Computed values

AB-type thermal ALD of Ni2Si (A = Ni(CH2CHCH2)2, B = SiH3N(CH3)2) on the Ni-terminated δ-Ni2Si(100) surface in the b < a < c cell setting, doses: 10 Pa for 2 s then 100 Pa for 10 s, with 5 s purges by a mean-field microkinetic model on r²SCAN+rVV10//rev-vdW-DF2 (worse than guessing on published processes) (remark: this model missed its lab check; growth from the precursor alone may be false; the precursor already loosens a ligand as it lands; the model has no sink for the precursor's carbon, so any that stays limits growth; saturation is unsure, as dense layers rebuild the surface; self-limited growth, off the film's composition, with solid C favoured) → net Ni gain per ALD cycle at a substrate temperature of 100 °C 0.44 atoms/nm², net Si gain per ALD cycle at a substrate temperature of 100 °C 0.88 atoms/nm²
thermal ALD of NiSi2 on Si-terminated NiSi2(111) from Ni(dmap)2, then SiH4, then H2, doses: 10 Pa for 2 s then 100 Pa for 10 s then 100 Pa for 10 s, with 5 s purges, dmap: 1-dimethylamino-2-propoxide by a mean-field microkinetic model on r²SCAN+rVV10//rev-vdW-DF2 (worse than guessing on published processes) (remark: this model missed its lab check; growth from the precursor alone may be false; the model has no sink for the precursor's carbon, so any that stays limits growth; saturation is unsure, as dense layers rebuild the surface; no growth of NiSi2, with solid SiO2 favoured; that may be false, as this functional puts deposition too far uphill; not yet steady) → net Ni gain per ALD cycle at a substrate temperature of 200 °C 0.00 atoms/nm², net Si gain per ALD cycle at a substrate temperature of 200 °C 0.012 atoms/nm², net Ni gain per ALD cycle at a substrate temperature of 300 °C 0.013 atoms/nm², net Si gain per ALD cycle at a substrate temperature of 300 °C 0.025 atoms/nm²
thermal ALD of NiSi on Ni/Si-terminated NiSi(111) from Ni(dmap)2, then Si2H6, doses: 10 Pa for 2 s then 100 Pa for 10 s, with 5 s purges, dmap: 1-dimethylamino-2-propoxide by a mean-field microkinetic model on r²SCAN+rVV10//rev-vdW-DF2 (worse than guessing on published processes) (remark: this model missed its lab check; the precursor already loosens a ligand as it lands; the model has no sink for the precursor's carbon, so any that stays limits growth; saturation is unsure, as dense layers rebuild the surface; no growth of NiSi, with solid C favoured; that may be false, as this functional puts deposition too far uphill; not yet steady) → net Ni gain per ALD cycle at a substrate temperature of 200 °C 0.00 atoms/nm², net Si gain per ALD cycle at a substrate temperature of 200 °C 0.00 atoms/nm², net Ni gain per ALD cycle at a substrate temperature of 300 °C 0.00 atoms/nm², net Si gain per ALD cycle at a substrate temperature of 300 °C 0.0095 atoms/nm²